| compound | symmetry | case | functional | result |
|---|---|---|---|---|
| rhombohedral double perovskite Ba2BiTaO6 | - | +2% uniaxial strain along [0001], other dimensions held | GGA-PBEsol | ⟨dNN⟩ 2.184 Å; shortest O–neighbor distance in the first coordination shell 2.003 Å; longest O bond length in the first coordination shell 2.003 Å |
| AuBiCl4 | Cmmm, orthorhombic | at 6 GPa | GW (G0W0@PBE) | theoretical band gap Eg 1.84 eV |
| Sc2In2Al3N7 | R3m, rhombohedral | -3% biaxial strain in the (0001) plane | GGA-PBEsol | average electron effective mass 0.47 mₑ |
| Na2Ag3Cl5 | C2/m, monoclinic | -1% biaxial strain in the (100) plane | GGA-PBEsol | atomic volume 20.7 Å3/atom |